First-principles data

TiN(100) (clean surface), reaction Ru(chd)(CO)3 → Ru(chd)(CO)2* + CO* (Ru(chd)(CO)3 = tricarbonyl(1,3-cyclohexadiene)ruthenium) at a full inhibitor layer of 3-hexyne (bound by hexyne → C6H9* + ½ H2; 2.8 per nm²), less one molecule per cell,, slab cell with a surface area of 1.78 nm² by optB88-vdW//r²SCAN+rVV10 (remark: not checked against measurements) → reaction energy from the separated reactants to the adsorbed products -0.25 eV
bare (0001) face of ruthenium, bis(ethylcyclopentadienyl)ruthenium adsorbed on a full inhibitor layer of 1-hexene (bound by BuCHCH2 → C6H11* + ½ H2; 4.4 per nm²), less one molecule per cell,, slab cell with a surface area of 1.57 nm² by rev-vdW-DF2//r²SCAN+rVV10 (remark: not checked against measurements) → molecular adsorption energy (negative if bound) -0.88 eV
amorphous Al2O3 surface with an OH density of 7.2 nm⁻², reaction [C2H5S2]* + MoCl5 → Cl* + [C2H5S2]MoCl4 at a full inhibitor layer of 1,2-ethanedithiol (bound by ethanedithiol + OH* → C2H5S2* + H2O; 2.7 per nm²), in-plane cell area 1.11 nm², pressure of the gas 10 Pa by transition-state theory on optB88-vdW//r²SCAN+rVV10 (remark: not checked against measurements; an unconfirmed saddle; one patch of a glass that a learned potential made; the separated products may be too high; the slab has a lower form; with estimated vibrations) → log10(net TOF / s⁻¹) at 250 °C, without competing reactions 4.1, log10(net TOF / s⁻¹) at 400 °C, without competing reactions 4.1, log10(net TOF / s⁻¹) at 550 °C, without competing reactions 4.0
amorphous SiO2 surface with an OH density of 4.1 nm⁻², HfCl4 adsorbed on a full inhibitor layer of phenol (bound by phenol + OH* → C6H5O* + H2O; 4.1 per nm²), slab cell with a surface area of 1.45 nm² by r²SCAN+rVV10 (remark: not checked against measurements; one patch of a glass that a learned potential made; the slab has a lower form) → molecular adsorption energy (negative if bound) -0.55 eV
amorphous HfO2 surface with an OH density of 6.7 nm⁻², reaction O-H* + Hf(NMe2)4 → O-Hf(NMe2)3* + HNMe2 (Hf(NMe2)4 = tetrakis(dimethylamido)hafnium) at a full inhibitor layer of 1-hexyne (bound by BuCCH + OH* → C6H9* + H2O; 5.0 per nm²), less one molecule per cell,, slab cell with a surface area of 1.19 nm² by r²SCAN+rVV10 (remark: a surface atom is drawn up, over an unknown barrier; an unconfirmed saddle; one patch of a glass that a learned potential made) → Bader charge on the reacting O atom in the transition state -1.31 e, Bader charge on the reacting H atom in the transition state 0.56 e, Bader charge on the reacting Hf atom in the transition state 2.50 e, Bader charge on the reacting N atom in the transition state -1.25 e
bare Cu(111), reaction Ta(NMe2)5 → Ta(NMe2)4* + NMe2* (Ta(NMe2)5 = pentakis(dimethylamido)tantalum) at a full inhibitor layer of aniline (bound by aniline → C6H6N* + ½ H2; 5.4 per nm²), 1.48 nm² cell by optB88-vdW//r²SCAN+rVV10 (remark: not checked against measurements; a product has no bond to the surface, and might desorb; a surface atom is drawn up, over an unknown barrier) → reaction energy from the separated reactants to the adsorbed products 1.28 eV
(0001) facet of hexagonal La2O3 bearing 10.0 hydroxyl (OH) groups per square nanometer, reaction O-H* + Ru(EtCp)2 → O-Ru(EtCp)* + EtCpH (Ru(EtCp)2 = bis(ethylcyclopentadienyl)ruthenium) at a full inhibitor layer of aniline (bound by aniline + OH* → C6H6N* + H2O; 3.3 per nm²), slab cell with a surface area of 1.20 nm² by optB88-vdW//r²SCAN+rVV10 (remark: not checked against measurements; from a constrained structure, not a true saddle; the slab has a lower form; the surface has many forms, and lower ones may exist) → transition-state energy referenced to the reactants at infinite separation 4.62 eV, activation energy from the adsorbed state 5.61 eV, inhibitor-induced shift in transition-state energy (inhibited minus uninhibited surface, each at its best site) 3.53 eV
bare (110) face of tungsten, reaction AlMe2(OiPr) → AlC4H10O* + CH3* (AlMe2(OiPr) = isopropoxodimethylaluminium) at a full inhibitor layer of aniline (bound by aniline → C6H6N* + ½ H2; 2.7 per nm²), less one molecule per cell,, slab cell with a surface area of 1.48 nm² by optB88-vdW//r²SCAN+rVV10 (remark: not checked against measurements) → transition-state energy referenced to the reactants at infinite separation -1.77 eV, activation energy from the adsorbed state 0.10 eV, inhibitor-induced shift in transition-state energy (inhibited minus uninhibited surface, each at its best site) 0.77 eV, reaction energy from the separated reactants to the adsorbed products -2.04 eV